Calculated properties

We ran BLYP on normal spinel ZFO (remark: in its own antiferromagnetic order) and found that its net magnetization is 0.00 Bohr magnetons per atom. We ran optB88-vdW on ScRh₃ (Pm-3m, #221) and found that its net magnetization is 0.00 Bohr magnetons per atom. We ran vdW-DF-cx on Li₂EuGeS₄ (I-42m, #121) and found that its net magnetization is 0.87 Bohr magnetons per atom. When CeCoIn₅ (P4/mmm, #123) is calculated with RPBE, the net magnetization is 0.12 Bohr magnetons per atom.